{"compound": "monoclinic SrAl2GeO6", "space_group": "C2/c", "system": "600 K", "method": "r²SCAN", "median mean free path (MFP) of heat-conducting phonons [nm]": 1.6, "median heat-carrier speed [km s⁻¹]": 2.6, "median relaxation time of heat-carrying phonons [ps]": 0.83}
{"compound": "orthorhombic calcium orthostannate", "space_group": "Imma", "system": "300 K", "method": "r²SCAN", "median mean free path (MFP) of heat-conducting phonons [nm]": 81, "median heat-carrier speed [km s⁻¹]": 3.4, "median relaxation time of heat-carrying phonons [ps]": 20}